At the r2SCAN level, Pd₅PtAg₂ in Immm, orthorhombic shows an average distance between Pt and its 12 nearest neighbours of 2.794 angstrom.

At the r²SCAN+D3(BJ) level, NaLi5O6 in Cm (remark: doubtful: it includes the strain energy of another functional's geometry) shows a ΔHf of -1.48 eV/atom.

At the rev-vdW-DF2 level, Sb₂Se₂Te in R3m, rhombohedral (under uniaxial strain of +0.5% in the [0001] direction) shows a theoretical smallest direct gap of 0.332 eV.

According to PET-OMat-S (machine-learned potential), Ta4Mn in P-1 has an ω_max(Γ) of the simulation cell of 218.2 cm⁻¹.